Computed values

rock-salt sodium bromide [Fm-3m] / PBE / bulk modulus B: 19 GPa [experiment: bulk modulus = 19.6 GPa (single crystal, 298 K, from single-crystal elastic constants)]
rock-salt CdS [Fm-3m] / PBE / bulk modulus B: 73 GPa [experiment: CdS (hexagonal, P63mc): bulk modulus = 59 GPa (polycrystal, 293 K)]
CsCl-type ruthenium monosilicide / PET-OMAD-S (machine-learned potential) / bulk modulus B: 250 GPa
trigonal Cd2HgSTe2 [P3m1] / Stillinger-Weber (force field) / bulk modulus B: 47 GPa
rhombohedral CuTiW2 [R3m] / EAM (force field) / bulk modulus B: 122 GPa
orthorhombic Fe2NiPt [Pmmm] / EAM (force field) / bulk modulus B: 167 GPa
rhombohedral O3ScY [R-3] / LDA / bulk modulus B: 174 GPa
cubic AgSn2 [Fm-3m] / PBE / bulk modulus B: 54 GPa
BaSrGa4Te8 [C2] / PET-OMat-S (machine-learned potential) / bulk modulus B: 21 GPa
face-centered cubic platinum / LDA / bulk modulus B: 303 GPa [experiment: bulk modulus = 279 GPa]
cubic Ca2LiTl [Fm-3m] / r2SCAN / bulk modulus B: 29 GPa
trigonal Ga3P2Sb [P3m1] / r2SCAN / bulk modulus B: 74 GPa